First-principles data

[PBEsol] Ta₂FeIr₃ (Cmmm, no. 65), on the lattice of V2FeIr3: Debye temperature from elastic constants = 459.8 K